First-principles data

compound	symmetry	method	result
cubic MnRb$_2$Br$_6$	Fm$\bar{3}$m, #225	r2SCAN+U+rVV10	rubidium electric field gradient (V$_{zz}$) 0.00 ×10²¹ V/m²; manganese electric field gradient (V$_{zz}$) 0.009 ×10²¹ V/m²; electric field gradient asymmetry η at the manganese nucleus 0.00; magnitude of e²qQ/h at the Mn site 0.073 MHz; max. NQR freq. (Mn) 0.022 MHz; bromine electric field gradient (V$_{zz}$) 41.0 ×10²¹ V/m²
monoclinic MnAcBaN$_4$	P2$_1$/m, #11	r2SCAN meta-GGA	barium electric field gradient (V$_{zz}$) 9.18 ×10²¹ V/m²; electric field gradient asymmetry η at the barium nucleus 0.50; magnitude of e²qQ/h at the Ba site 52.4 MHz; max. NQR freq. (Ba) 27.3 MHz; manganese electric field gradient (V$_{zz}$) -1.78 ×10²¹ V/m²; electric field gradient asymmetry η at the manganese nucleus 0.18
monoclinic TaSrCsS$_4$	P2$_1$/m, #11	r2SCAN+rVV10	cesium electric field gradient (V$_{zz}$) 3.97 ×10²¹ V/m²; electric field gradient asymmetry η at the cesium nucleus 0.51; magnitude of e²qQ/h at the Cs site 0.329 MHz; max. NQR freq. (Cs) 0.069 MHz; strontium electric field gradient (V$_{zz}$) 4.04 ×10²¹ V/m²; electric field gradient asymmetry η at the strontium nucleus 0.42
orthorhombic Ga$_6$Ru$_5$Mn	Immm, #71	r2SCAN meta-GGA	manganese electric field gradient (V$_{zz}$) 2.74 ×10²¹ V/m²; electric field gradient asymmetry η at the manganese nucleus 0.88; magnitude of e²qQ/h at the Mn site 21.9 MHz; max. NQR freq. (Mn) 5.90 MHz
tetragonal Zn$_2$Ni$_5$Ta	I4/mmm, #139	r2SCAN meta-GGA	tantalum electric field gradient (V$_{zz}$) -1.69 ×10²¹ V/m²; electric field gradient asymmetry η at the tantalum nucleus 0.00; magnitude of e²qQ/h at the Ta site 130 MHz; max. NQR freq. (Ta) 27.8 MHz; zinc electric field gradient (V$_{zz}$) -1.93 ×10²¹ V/m²; electric field gradient asymmetry η at the zinc nucleus 0.00
Mn3Ir4Al	Pmmm	r2SCAN meta-GGA	aluminum electric field gradient (V$_{zz}$) -0.79 ×10²¹ V/m²; electric field gradient asymmetry η at the aluminum nucleus 0.02; magnitude of e²qQ/h at the Al site 2.79 MHz; max. NQR freq. (Al) 0.838 MHz
rhombohedral Ir$_2$K$_3$O$_6$	R$\bar{3}$, #148	r2SCAN meta-GGA	potassium electric field gradient (V$_{zz}$) 2.65 ×10²¹ V/m²; electric field gradient asymmetry η at the potassium nucleus 0.84; magnitude of e²qQ/h at the K site 3.86 MHz; max. NQR freq. (K) 2.14 MHz
triclinic C$_{10}$H$_9$NO$_3$	P$\bar{1}$, #2	r2SCAN+rVV10	nitrogen electric field gradient (V$_{zz}$) -7.43 ×10²¹ V/m²; electric field gradient asymmetry η at the nitrogen nucleus 0.43; magnitude of e²qQ/h at the N site 3.67 MHz; max. NQR freq. (N) 3.15 MHz
rhombohedral SnGa$_2$HgCl$_8$	R$\bar{3}$m, #166	r2SCAN+rVV10	gallium electric field gradient (V$_{zz}$) -2.29 ×10²¹ V/m²; electric field gradient asymmetry η at the gallium nucleus 0.00; magnitude of e²qQ/h at the Ga site 9.48 MHz; max. NQR freq. (Ga) 4.74 MHz; tin electric field gradient (V$_{zz}$) -6.07 ×10²¹ V/m²; electric field gradient asymmetry η at the tin nucleus 0.00
orthorhombic Fe$_{14}$VGe	Cmmm, #65	r2SCAN meta-GGA	vanadium electric field gradient (V$_{zz}$) 3.97 ×10²¹ V/m²; electric field gradient asymmetry η at the vanadium nucleus 0.47; magnitude of e²qQ/h at the V site 5.00 MHz; max. NQR freq. (V) 1.05 MHz; germanium electric field gradient (V$_{zz}$) 1.70 ×10²¹ V/m²; electric field gradient asymmetry η at the germanium nucleus 0.35
tetragonal PaCs$_2$SI$_5$	I4mm, #107	r2SCAN+rVV10	sulfur electric field gradient (V$_{zz}$) -5.93 ×10²¹ V/m²; electric field gradient asymmetry η at the sulfur nucleus 0.00; magnitude of e²qQ/h at the S site 9.95 MHz; max. NQR freq. (S) 4.98 MHz
CaRhCu	Imma	r2SCAN meta-GGA	copper electric field gradient (V$_{zz}$) -5.58 ×10²¹ V/m²; electric field gradient asymmetry η at the copper nucleus 0.32; magnitude of e²qQ/h at the Cu site 29.7 MHz; max. NQR freq. (Cu) 15.1 MHz
trigonal Ni$_2$CsS$_3$	P$\bar{3}$m1, #164	r2SCAN meta-GGA	cesium electric field gradient (V$_{zz}$) -6.77 ×10²¹ V/m²; electric field gradient asymmetry η at the cesium nucleus 0.00; magnitude of e²qQ/h at the Cs site 0.562 MHz; max. NQR freq. (Cs) 0.120 MHz; sulfur electric field gradient (V$_{zz}$) -4.10 ×10²¹ V/m²; electric field gradient asymmetry η at the sulfur nucleus 0.61
β-indium monoselenide	-	r2SCAN+rVV10	indium electric field gradient (V$_{zz}$) -11.9 ×10²¹ V/m²; electric field gradient asymmetry η at the indium nucleus 0.00; magnitude of e²qQ/h at the In site 222 MHz; max. NQR freq. (In) 37.0 MHz; selenium electric field gradient (V$_{zz}$) -6.84 ×10²¹ V/m²; electric field gradient asymmetry η at the selenium nucleus 0.00
trigonal AlGa$_6$Y$_2$	P$\bar{3}$m1, #164	r2SCAN meta-GGA	yttrium electric field gradient (V$_{zz}$) 1.04 ×10²¹ V/m²; electric field gradient asymmetry η at the yttrium nucleus 0.00; gallium electric field gradient (V$_{zz}$) -4.76 ×10²¹ V/m²; electric field gradient asymmetry η at the gallium nucleus 0.95; magnitude of e²qQ/h at the Ga site 19.7 MHz; max. NQR freq. (Ga) 11.2 MHz
trigonal UTlCsCl$_6$	P$\bar{3}$1c, #163	r2SCAN+U	cesium electric field gradient (V$_{zz}$) 3.28 ×10²¹ V/m²; electric field gradient asymmetry η at the cesium nucleus 0.00; magnitude of e²qQ/h at the Cs site 0.272 MHz; max. NQR freq. (Cs) 0.058 MHz; thallium electric field gradient (V$_{zz}$) 8.14 ×10²¹ V/m²; electric field gradient asymmetry η at the thallium nucleus 0.00
hexagonal PdSc$_6$Si$_2$	P$\bar{6}$2m, #189	r2SCAN meta-GGA	palladium electric field gradient (V$_{zz}$) 12.4 ×10²¹ V/m²; electric field gradient asymmetry η at the palladium nucleus 0.00; magnitude of e²qQ/h at the Pd site 198 MHz; max. NQR freq. (Pd) 59.4 MHz; silicon electric field gradient (V$_{zz}$) 1.55 ×10²¹ V/m²; electric field gradient asymmetry η at the silicon nucleus 0.00
cubic IrCo$_4$Hf	F$\bar{4}$3m, #216	r2SCAN meta-GGA	hafnium electric field gradient (V$_{zz}$) 0.00 ×10²¹ V/m²; cobalt electric field gradient (V$_{zz}$) -3.63 ×10²¹ V/m²; electric field gradient asymmetry η at the cobalt nucleus 0.00; magnitude of e²qQ/h at the Co site 36.8 MHz; max. NQR freq. (Co) 7.89 MHz; iridium electric field gradient (V$_{zz}$) 0.00 ×10²¹ V/m²
K2HgSnSe4	I-42m	r2SCAN+rVV10	potassium electric field gradient (V$_{zz}$) 1.58 ×10²¹ V/m²; electric field gradient asymmetry η at the potassium nucleus 0.49; magnitude of e²qQ/h at the K site 2.30 MHz; max. NQR freq. (K) 1.19 MHz; tin electric field gradient (V$_{zz}$) -2.43 ×10²¹ V/m²; electric field gradient asymmetry η at the tin nucleus 0.00
LaZrBi3	Pbcm	r2SCAN+rVV10	lanthanum electric field gradient (V$_{zz}$) -4.91 ×10²¹ V/m²; electric field gradient asymmetry η at the lanthanum nucleus 0.30; magnitude of e²qQ/h at the La site 24.4 MHz; max. NQR freq. (La) 5.19 MHz; zirconium electric field gradient (V$_{zz}$) -7.71 ×10²¹ V/m²; electric field gradient asymmetry η at the zirconium nucleus 0.07
Pd5ZnSi	P4/mmm	r2SCAN meta-GGA	zinc electric field gradient (V$_{zz}$) -0.16 ×10²¹ V/m²; electric field gradient asymmetry η at the zinc nucleus 0.00; magnitude of e²qQ/h at the Zn site 0.476 MHz; max. NQR freq. (Zn) 0.143 MHz; silicon electric field gradient (V$_{zz}$) 0.06 ×10²¹ V/m²; electric field gradient asymmetry η at the silicon nucleus 0.00
hexagonal NiNbP$_2$	P6$_3$/mmc, #194	r2SCAN meta-GGA	niobium electric field gradient (V$_{zz}$) -3.44 ×10²¹ V/m²; electric field gradient asymmetry η at the niobium nucleus 0.00; magnitude of e²qQ/h at the Nb site 26.6 MHz; max. NQR freq. (Nb) 4.44 MHz; nickel electric field gradient (V$_{zz}$) -1.29 ×10²¹ V/m²; electric field gradient asymmetry η at the nickel nucleus 0.00
BaPd3Rh4O12	Im-3	r2SCAN meta-GGA	barium electric field gradient (V$_{zz}$) 0.00 ×10²¹ V/m²; rhodium electric field gradient (V$_{zz}$) 3.44 ×10²¹ V/m²; electric field gradient asymmetry η at the rhodium nucleus 0.00; oxygen electric field gradient (V$_{zz}$) -10.5 ×10²¹ V/m²; electric field gradient asymmetry η at the oxygen nucleus 0.47; magnitude of e²qQ/h at the O site 6.48 MHz
tetragonal SnFeMn$_6$N$_2$	P4/mmm, #123	r2SCAN meta-GGA	iron electric field gradient (V$_{zz}$) -2.23 ×10²¹ V/m²; electric field gradient asymmetry η at the iron nucleus 0.00; tin electric field gradient (V$_{zz}$) 6.05 ×10²¹ V/m²; electric field gradient asymmetry η at the tin nucleus 0.00; nitrogen electric field gradient (V$_{zz}$) 0.06 ×10²¹ V/m²; electric field gradient asymmetry η at the nitrogen nucleus 0.00